La4Se7S (P1) / vdW-DF-cx (remark: doubtful: it includes the strain energy of another functional's geometry) / excess enthalpy over a mechanical mixture of P21/c LaSe₂ and P21/c LaS₂: 0.013 meV per atom